Simulation summary

Within PBEsol, GeSi2O6 (C2) is found to have a computed minimum direct band gap of 4.910 eV.